Simulation summary

C₂SbTeTi₄ [P-6m2] was studied in PBEsol, where its lowest optical phonon at the zone centre (negative if imaginary) equals 85.99 cm⁻¹, its resistivity from phonons at 300 K (in the basal plane) equals 21.46 μΩ cm, its resistivity from phonons at 300 K (along c) equals 39.66 μΩ cm, its electron-phonon coupling constant λ equals 0.335 and its electrons' mean free path at 300 K equals 6.444 nm.